First-principles data

1. ErNiGa2 in Cmcm, no. 63: r2SCAN meta-GGA density 9.13 g/cm³, energy above competing phases -29 meV/atom, states at Fermi level 0.36 per eV per atom
2. CuAu-ordered InAlAs2 in P-4m2, (112) surface: r2SCAN meta-GGA adsorption energy of whole H2O in r2SCAN -1.21 eV
3. Ba19In9N9 in C2/m, no. 12: r²SCAN+rVV10 energy of the cheapest swap of two unlike atoms 0.69 eV
4. Sr3Fe2TeO9 in P-3m1, no. 164: HSE06 hybrid DFT calculated band gap 4.03 eV
5. ilmenite-type CuVO3 in R-3: an optimally tuned hybrid (PBE-based) tuned share of exact exchange at short range 17.2 %, spread of the Wannier function that it's tuned on 3.32 Å²
6. Bi2Te3-type indium(III) telluride (0001) surface: RPBE adsorption energy of CO by RPBE -0.01 eV, adsorption energy of COOH by RPBE 0.30 eV, adsorption energy of CO less that of COOH by RPBE -0.31 eV
7. Mg2CdO3 in P-3m1, no. 164: DD-RSH-CAM with spin-orbit coupling calculated band gap 4.98 eV
8. α-Ga4GeO8 in C2/m, no. 12, substitutional iron impurity at the germanium site: the study of a defect (r²SCAN, against HSE06's band edges) defect's formation energy in mid-gap, under the growth that favours it 0.95 eV
9. hafnium tin carbide MAX phase, reaction: uptake_O2: the RPA on a reaction (on r²SCAN's orbitals) energy given off on taking up O2 by the RPA 10.31 eV per molecule
10. Rb2Cd3SnP4 in P-3m1, no. 164: HSE06+D3 magnetic moment 0.00 μB/atom
11. TiTcGa in I4mm: r2SCAN meta-GGA volume 14.8 Å³/atom
12. Mg2TeO5 in C2/c, no. 15: HSE06 with spin-orbit coupling where it matters, over all directions electron effective mass 0.46 m_e